DFT results

When orthorhombic ordered SnW₀.₅Mo₀.₅S₄ [Pmm2, #25] (-1.5% (100) biaxial strain) is calculated with r²SCAN+rVV10, the electronic DOS in a window of about ±0.4 eV centered on the Fermi energy is 0.313 states/eV per atom. When orthorhombic tungsten molybdenum selenide (W₂MoSe₉) [Cmmm, #65] is calculated with GGA-PBEsol, the electronic DOS in a window of about ±0.4 eV centered on the Fermi energy is 0.779 states/eV per atom. When trigonal CuB₂I₈ [P-3m1, #164] is calculated with PBEsol+D3(BJ), the electronic DOS in a window of about ±0.4 eV centered on the Fermi energy is 0.450 states/eV per atom. We ran GGA-PBEsol on orthorhombic W₃GeO₈ [Pmmm, #47] (in the Sn₃GeO₈ lattice) and found that its electronic DOS in a window of about ±0.4 eV centered on the Fermi energy is 0.612 states/eV per atom. When monoclinic Ge₅C [P2/m, #10] is calculated with GGA-PBEsol, the electronic DOS in a window of about ±0.4 eV centered on the Fermi energy is 0.135 states/eV per atom. When Ni4Cu3In7 [P3m1] is calculated with GGA-PBE (remark: doubtful), the electronic DOS in a window of about ±0.4 eV centered on the Fermi energy is 0.763 states/eV per atom. We ran GGA-PBEsol on rhombohedral iron nickel oxide (Fe₅NiO₈) [R-3m, #166] (remark: not the ground state; doubtful) and found that its electronic DOS in a window of about ±0.4 eV centered on the Fermi energy is 0.850 states/eV per atom, its spin polarization around the Fermi energy is -18.48 % and its largest local spin magnetic moment μ_spin is 3.623 μB. We ran GGA-PBEsol on orthorhombic MnNi intermetallic [Amm2, #38] and found that its electronic DOS in a window of about ±0.4 eV centered on the Fermi energy is 1.263 states/eV per atom and its largest local spin magnetic moment μ_spin is 2.073 μB. When trigonal ordered Ta₀.₃₇₅Nb₀.₆₂₅C [P3m1, #156] is calculated with GGA-PBE, the electronic DOS in a window of about ±0.4 eV centered on the Fermi energy is 0.745 states/eV per atom. We ran GGA-PBEsol on HfTi3Si8 [Amm2] (-1% biaxial strain in the (100) plane) and found that its electronic DOS in a window of about ±0.4 eV centered on the Fermi energy is 0.271 states/eV per atom, its E_strain is 2.872 meV per atom and its mean in-plane stress σ∥ (positive = tensile) is -2.750 GPa. We ran optB88-vdW on orthorhombic rhodium platinum oxide (RhPtO₄) [Pmmm, #47] and found that its electronic DOS in a window of about ±0.4 eV centered on the Fermi energy is 0.572 states/eV per atom. When NbRuN2 [P-6] (at 3 GPa) is calculated with GGA-PBEsol, the electronic DOS in a window of about ±0.4 eV centered on the Fermi energy is 0.622 states/eV per atom. We ran GGA-PBE on monoclinic silver cobalt tin oxide (Ag₂CoSnO₄) [C2/m, #12] (FM) (remark: doubtful) and found that its electronic DOS in a window of about ±0.4 eV centered on the Fermi energy is 0.251 states/eV per atom and its spin polarization around the Fermi energy is -72.24 %. We ran GGA-PBEsol on MoGeSi [P21/m] (+3% uniaxial strain along [100]) and found that its electronic DOS in a window of about ±0.4 eV centered on the Fermi energy is 0.155 states/eV per atom. When trigonal Ge₂SbInTe₅ [P3m1, #156] (+1.2% (0001) biaxial strain) is calculated with GGA-PBEsol, the electronic DOS in a window of about ±0.4 eV centered on the Fermi energy is 0.262 states/eV per atom. When monoclinic tantalum tin platinum sulfide (TaSnPt₂S₈) [P2/m, #10] is calculated with rev-vdW-DF2, the electronic DOS in a window of about ±0.4 eV centered on the Fermi energy is 0.467 states/eV per atom. We ran GGA-PBE on tetragonal V₃PdZn₈ intermetallic [P4/mmm, #123] (remark: not the ground state; doubtful) and found that its electronic DOS in a window of about ±0.4 eV centered on the Fermi energy is 0.626 states/eV per atom, its spin polarization around the Fermi energy is 17.32 % and its largest local spin magnetic moment μ_spin is 1.592 μB. We ran GGA-PBEsol on rhombohedral titanium carbide (Ti₈C₅) [R-3m, #166] (-1% (11-20) biaxial strain) and found that its electronic DOS in a window of about ±0.4 eV centered on the Fermi energy is 0.493 states/eV per atom, its E_strain is 2.964 meV per atom and its mean in-plane stress σ∥ (positive = tensile) is -4.052 GPa. When monoclinic MnFe₂CoNi₈ intermetallic [C2/m, #12] is calculated with GGA-PBE, the electronic DOS in a window of about ±0.4 eV centered on the Fermi energy is 0.874 states/eV per atom, the spin polarization around the Fermi energy is -38.64 % and the largest local spin magnetic moment μ_spin is 3.195 μB. When trigonal ordered CuS₀.₅Se₀.₅ [P3m1, #156] is calculated with revPBE, the electronic DOS in a window of about ±0.4 eV centered on the Fermi energy is 0.308 states/eV per atom. When Ru2PS2Br [P21] (+2.25% biaxial strain in the (001) plane) is calculated with DFT-LDA (remark: doubtful: the average over energy may be far from the value at the Fermi level itself, and can even change the other way), the electronic DOS in a window of about ±0.4 eV centered on the Fermi energy is 0.230 states/eV per atom. When monoclinic ordered SnTe₁.₅S₀.₅ [Cm, #8] (+1.5% (010) biaxial strain) is calculated with r²SCAN+D3(BJ), the electronic DOS in a window of about ±0.4 eV centered on the Fermi energy is 0.316 states/eV per atom, the E_strain is 1.999 meV per atom and the mean in-plane stress σ∥ (positive = tensile) is 0.722 GPa. When tetragonal Lu₂CuGa₈ intermetallic [P4/mmm, #123] is calculated with GGA-PBE, the electronic DOS in a window of about ±0.4 eV centered on the Fermi energy is 0.372 states/eV per atom, the VRH shear modulus G is 33.78 GPa, the Young's modulus (Voigt–Reuss–Hill average) is 87.30 GPa, the second-order elastic constant C11 is 116.8 GPa, the second-order elastic constant C12 is 39.46 GPa and the second-order elastic constant C13 is 49.45 GPa. When trigonal GaAl₂B₃N₆ [P3m1, #156] (under 2 GPa) is calculated with LAK, the electronic DOS in a window of about ±0.4 eV centered on the Fermi energy is 0.033 states/eV per atom. We ran GGA-PBE on monoclinic hafnium niobium nitride (Hf₅Nb₂N₇) [C2/m, #12] and found that its electronic DOS in a window of about ±0.4 eV centered on the Fermi energy is 0.292 states/eV per atom. When trigonal Sn₂Si₄C₃Ge₃ [P3m1, #156] is calculated with GGA-PBE, the electronic DOS in a window of about ±0.4 eV centered on the Fermi energy is 0.172 states/eV per atom. We ran DFT-LDA on V2CN [P-3m1] (no spin) and found that its electronic DOS in a window of about ±0.4 eV centered on the Fermi energy is 0.739 states/eV per atom. We ran vdW-DF-cx on monoclinic cobalt silver phosphide (CoAgP₄) [P2₁/c, #14] (in the CoAgAs₄ lattice) and found that its electronic DOS in a window of about ±0.4 eV centered on the Fermi energy is 0.509 states/eV per atom. When hexagonal TaPt₃S₆Te₂ [P-6m2, #187] is calculated with DFT-LDA, the electronic DOS in a window of about ±0.4 eV centered on the Fermi energy is 0.613 states/eV per atom. When trigonal TaMo₃S₄Se₄ [P3m1, #156] is calculated with PBE+D3(BJ), the electronic DOS in a window of about ±0.4 eV centered on the Fermi energy is 0.198 states/eV per atom. When MnOsPtGa [R3m] (+1.5% uniaxial strain along [0001]) is calculated with GGA-PBE, the electronic DOS in a window of about ±0.4 eV centered on the Fermi energy is 0.616 states/eV per atom, the largest local spin magnetic moment μ_spin is 3.443 μB, the E_strain is 2.616 meV per atom and the longitudinal stress in uniaxial tension (+) or compression (−) is 4.056 GPa. We ran r2SCAN meta-GGA on orthorhombic platinum germanide (Pt₂Ge) [Pnma, #62] and found that its electronic DOS in a window of about ±0.4 eV centered on the Fermi energy is 0.236 states/eV per atom.